Calculated properties

RbNS₃ (R3m) / DFT (r2SCAN) / mean atomic volume 26.2 Å³/atom
InAlN2 (R-3m), +0.8% biaxial strain in the (11-20) plane / DFT (PBEsol) / mean atomic volume 10.5 Å³/atom
barium strontium magnesium nitride Ba₂SrMg₆N₆ (P3̄1m) / PET-OMat-S+D3(BJ) (machine-learned potential) / directionally averaged lattice thermal conductivity κ_L at 300 K 4.642 W m-1 K-1 / κ_ph(300 K) perpendicular to the c axis 5.419 W m-1 K-1 / κ_L along the c axis at 300 K 3.089 W m-1 K-1 / isotropic average of the lattice thermal conductivity tensor at 300 K in the absence of isotopic disorder 4.699 W m-1 K-1
wurtzite AlN (P63mc) / HSE12 / computed direct gap E_g,dir 6.052 eV; vs experiment: band gap 6.23 eV (wurtzite, direct)
SrZrF6 (Fm-3m) / DFT (r2SCAN) / lowest q = 0 optical phonon frequency ν_opt (minus sign if imaginary) 19.33 cm⁻¹
scandium gallium nitride Sc₄GaN₅ (I4/m) / DFT (PBEsol) / bulk elastic modulus 212 GPa
intermetallic CaY₃Pt₄Cd₂ (C2) / PET-OMAD-S (machine-learned potential) / ΔH_f -0.92 eV per atom
Al₄PAsSb₂ (Cm) / DFT (PBEsol) / effective mass of electrons 0.13 m₀
Ti6C (Cmmm), on the lattice of Ti6O / PBEsol+U / D(E) averaged from about 0.2 eV below to about 0.2 eV above E_F 0.785 states/eV per atom
strontium orthosilicate (I4/mmm) / LAK / direction-averaged hole mass m_h (harmonic mean) 1.148 m₀
ScAgAu (I4mm) / PET-OMat-S (machine-learned potential) / G_H 42.56 GPa / aggregate Young's modulus Y (VRH) 111.9 GPa / elastic constant C11 124.2 GPa / elastic constant C12 93.19 GPa / elastic constant C13 72.99 GPa / elastic constant C33 185.0 GPa
CaIn2O4 (Fd-3m) / WC / effective mass of electrons 0.30 m₀
Ba2Ni2SnSbGe4 (Amm2), on the lattice of Ba2Pt2SnSbGe4 / PBEsol+DMFT / largest lasting magnetic moment of any d shell in the paramagnetic regime 0.048 μB / max. instantaneous d moment 0.979 μB / QP mass enhancement 1.105
tetragonal barium peroxide, +1.5% [001]/[110] shear strain / WC / computed energy band gap 2.17 eV
intermetallic Hf₄InAl (P6̄m2) / DFT-LDA / computed energy band gap 0.00 eV
intermetallic TiNbNi (I4mm) / vdW-DF3-opt2 / mean atomic volume 14.9 Å³/atom
intermetallic MnCoNiSn (F4̄3m), lattice parameters set to MnCoNiAl values / PET-OMat-S (machine-learned potential) (remark: without LO-TO splitting) / highest Γ-point phonon frequency 291 cm⁻¹
nickel tin oxide Ni₂SnO₄ (Fd3̄m), lattice parameters set to Ni₂GeO₄ values / hybrid DFT (HSE06) / computed energy band gap 2.29 eV
VTeSe (P2/m) / rVV10 / D(E) averaged from about 0.4 eV below to about 0.4 eV above E_F 0.770 states/eV per atom / degree of spin polarisation around E_F 28.95 % / largest atomic spin magnetic moment 1.191 μB
Al₆P₅As (C222), pressure: 3 GPa / DFT (PBEsol) (remark: without LO-TO splitting) / highest Γ-point phonon frequency 457 cm⁻¹
In₂Al₅As₄Bi₃ (R3m), ε_[11̄00] = -1.6%, uniaxial / DFT (r2SCAN) / average strain perpendicular to the loading direction 0.428 %
TaWTi (Amm2) / DFT (r2SCAN) / ΔH_f -0.01 eV per atom
beryllium zinc telluride BeZn₃Te₄ (P4̄m2), (100) biaxial strain, ε = +2.4% / DFT (r2SCAN) / lowest q = 0 optical phonon frequency ν_opt (minus sign if imaginary) 51.35 cm⁻¹ / ε_∞ (isotropic average) 7.632 / static refractive index n(0) averaged over directions 2.763
calcium magnesium carbide CaMg₃C₆ (Pm) / DFT (PBEsol) / computed energy band gap 1.22 eV